Task: estimate the PBEsol ΔSCF on HSE06 geometries result for a Ge atom (bonded to 1 O at 1.79 Å and 3 Ge at 2.44 to 2.67 Å; 1.6 Å from the defect's centre; 1.5 Å into the Ge from the interface) at an O vacancy (charge 0; 0.9 Å into the Ge from the interface) in a stack of GeO₂ film on the Ge(001) substrate (remark: atoms' shifts narrowly missed their lab check; one small model of the interface).
Answer: Ge 2p binding energy shift with respect to the average in the interior of defect-free germanium 0.36 eV, initial-state (IS) core-level shift ΔE_IS of Ge 2p, with the mean binding energy inside the defect-free germanium taken as zero 0.16 eV and screening contribution to the Ge 2p binding-energy shift with respect to the average inside the germanium without the defect 0.20 eV

Q: What does HSE06 ΔSCF on r2SCAN geometries give for Cl on O's site next to Ge on Zr's site in monoclinic ZrO2 in P21/c (charge -1, on the O site with 3 Zr at 2.05 to 2.16 Å, atom: Ge with 4 O at 1.92 to 2.32 Å and 1 Cl at 2.49 Å, part of the defect) (remark: such values missed their lab check)?
A: The Ge 2p binding energy minus that of germanium substituting for zirconium in charge state 0 is -1.87 eV.

Task: estimate the HSE06 ΔSCF on r2SCAN geometries result for a silicon-for-aluminum substitution paired with a germanium-for-aluminum substitution (Si_Al–Ge_Al) in 2H-aluminum nitride (charge -2, atom: Ge with 3 N at 2.10 to 2.51 Å and 2 Al at 2.68 Å, part of the defect) (remark: such values missed their lab check).
Answer: Ge 2p binding energy minus that of germanium substituting for aluminum in charge state +1 -4.73 eV

Task: estimate the HSE06 ΔSCF on r2SCAN geometries result for an indium-for-gallium substitution paired with a germanium-for-gallium substitution (In_Ga–Ge_Ga) in beta-gallium oxide (charge +1, on the Ga site with 4 O at 1.84 to 1.87 Å and the Ga site with 6 O at 1.94 to 2.07 Å, atom: Ge with 4 O at 1.76 to 1.78 Å, part of the defect) (remark: such values missed their lab check).
Answer: Ge 2p binding energy minus that of germanium substituting for gallium in charge state +1 -0.01 eV

Q: What does r2SCAN ΔSCF on HSE06 geometries give for a Ge atom (bonded to 2 Si at 2.45 to 2.46 Å and 1 Ge at 2.54 Å; 0.0 Å from the defect's centre; 0.7 Å into the Si0.25Ge0.75 from the interface) at a Ge dangling bond (backed by two Si and one Ge) (charge -1; 0.7 Å into the Si0.25Ge0.75 from the interface) in a stack of SiO2 on relaxed Si0.25Ge0.75(001) (remark: atoms' shifts narrowly missed their lab check; one small model of the interface; the alloy is an ordered stand-in)?
A: The Ge 2p binding energy shift with respect to the same atom without the defect is -1.40 eV.

Q: What does PBEsol ΔSCF on r2SCAN geometries give for Ge on Al's site next to Hf on Al's site in α-Al2O3 in R-3c (charge 0, atom: Ge with 3 O at 1.87 Å, part of the defect) (remark: such values missed their lab check)?
A: The Ge 2p binding energy minus that of germanium substituting for aluminum in charge state +1 is -2.13 eV.

Q: What does r2SCAN ΔSCF on HSE06 geometries give for a Ge atom (bonded to 3 Si at 2.40 to 2.49 Å; 2.1 Å from the defect's centre; 7.8 Å into the Si0.5Ge0.5 from the other interface) at a Si vacancy (charge -1; spin moment 1 μB; 7.7 Å into the Si0.5Ge0.5 from the interface) in a stack of pseudomorphic Si₀.₅Ge₀.₅ layer on the Si(001) substrate (remark: atoms' shifts narrowly missed their lab check; one small model of the interface; the mean of any spin-split line)?
A: The Ge 2p binding energy shift with respect to the same atom without the defect is -0.86 eV.

Task: estimate the PBEsol ΔSCF on HSE06 geometries result for a Ge atom (bonded to 3 Si at 2.38 to 2.41 Å and 1 Ge at 2.43 Å; 4.8 Å from the defect's centre; 6.2 Å into the Si0.75Ge0.25 from the interface) at interstitial H (charge -1; 8.7 Å into the Si0.75Ge0.25 from the interface) in a stack of SiO2 on Si0.75Ge0.25(001) strained to Si (remark: atoms' shifts narrowly missed their lab check; one small model of the interface; the alloy is an ordered stand-in).
Answer: Ge 2p core-level shift relative to the mean binding energy inside defect-free Si₀.₇₅Ge₀.₂₅ -0.30 eV, Ge 2p core-level shift in the initial-state approximation, relative to the average for atoms inside the Si₀.₇₅Ge₀.₂₅ in the absence of the defect -0.30 eV and total Ge 2p BE shift minus its initial-state part (ref. mean line inside defect-free Si₀.₇₅Ge₀.₂₅) 0.00 eV

Task: estimate the HSE06 ΔSCF on r2SCAN geometries result for palladium at a substitutional site (Pd_Ge) in alpha-germanium (at the measured lattice, charge 0, atom: Ge with 1 Pd at 2.41 Å and 3 Ge at 2.45 to 2.48 Å, 2.4 Å from the defect) (remark: such values missed their lab check; the ground state's spin is unsure; one k-point can split like atoms by about 0.3 eV; less sure, as charge may have moved towards the hole).
Answer: Ge 2p binding energy shift with respect to the pristine bulk -0.08 eV

Q: What does r2SCAN ΔSCF on HSE06 geometries give for a Ge atom (bonded to 1 P at 2.40 Å and 3 Ge at 2.45 to 2.48 Å; bonded to the added P; 2.0 Å into the Ge from the interface) at a Ge dangling bond (backed by two Ge and one O) with P in place of the Ge (charge 0; 0.6 Å into the Ge from the interface) in a stack of SiO₂ film on the Ge(001) substrate (remark: atoms' shifts narrowly missed their lab check; one small model of the interface)?
A: The Ge 2p binding energy shift with respect to the average in the interior of defect-free germanium is -0.02 eV.

Task: estimate the HSE06 ΔSCF on r2SCAN geometries result for the oxygen vacancy paired with a germanium-for-lanthanum substitution (V_O–Ge_La) in hexagonal lanthanum oxide in P3̄m1, #164 (charge -1, on the O site with 4 La at 2.37 to 2.45 Å, atom: Ge with 2 O at 1.98 to 2.08 Å, part of the defect) (remark: such values missed their lab check).
Answer: Ge 2p binding energy minus that of germanium substituting for lanthanum in charge state +1 -2.58 eV

Task: estimate the r2SCAN ΔSCF result for a germanium-for-gallium substitution paired with a cadmium-for-gallium substitution (Ge_Ga–Cd_Ga) in wurtzite gallium nitride in P6₃mc, #186 (charge 0, atom: Ge with 4 N at 1.83 to 1.90 Å, part of the defect) (remark: such values missed their lab check).
Answer: Ge 2p binding energy minus that of germanium substituting for gallium in charge state +1 -0.52 eV, Ge 2p initial-state CLS vs. Ge_Ga (q = +1) -0.53 eV and final-state screening term in ΔE_B(Ge 2p) relative to Ge_Ga(q = +1) 0.01 eV